Calculated properties

Q: What does r2SCAN on HSE06 geometries give for Be on Si's site next to F on C's site in 4H-SiC (space group P63mc) (4H polytype, charge 0, spin 1/2, on the hexagonal site of Si and the quasi-cubic site of C, about C1 symmetry) (remark: this charge is never the stable one)?
A: The N↑ − N↓ summed over all Be atoms is 0.02 electrons, the N↑ − N↓ summed over all C atoms is 0.19 electrons, the N↑ − N↓ summed over all F atoms is 0.11 electrons and the N↑ − N↓ summed over all Si atoms is 0.68 electrons.

Task: estimate the DD-PBE0 on HSE06 geometries result for Be on C's site next to interstitial H in C (space group Fd-3m) (charge 0, spin 1/2, about Cs symmetry) (remark: probably depends on the cell's size).
Answer: N↑ − N↓ summed over all Be atoms 0.07 electrons, N↑ − N↓ summed over all C atoms 0.90 electrons and N↑ − N↓ summed over all H atoms 0.03 electrons

Q: What does HSE06 give for the complex formed by substitutional Be on the Ga site and substitutional P on the N site in hexagonal GaN (charge state 0, total spin 1/2, point group approx. Cs)?
A: The N↑ − N↓ summed over all Be atoms is 0.07 electrons, the N↑ − N↓ summed over all Ga atoms is 0.05 electrons, the N↑ − N↓ summed over all N atoms is 0.40 electrons and the N↑ − N↓ summed over all P atoms is 0.48 electrons.

Task: estimate the r2SCAN on HSE06 geometries result for the complex formed by substitutional Be on the Ga site and substitutional Si on the Ga site in beta-Ga2O3 (+1 charge state, S = 1/2, on a 4-fold coordinated Ga site (mean Ga–O distance 1.84 Å) and a 4-fold one (mean Ga–O distance 1.84 Å), near-Cs symmetry).
Answer: N↑ − N↓ summed over all Be atoms -0.01 electrons, N↑ − N↓ summed over all Ga atoms -0.02 electrons, N↑ − N↓ summed over all O atoms 1.03 electrons and N↑ − N↓ summed over all Si atoms 0.00 electrons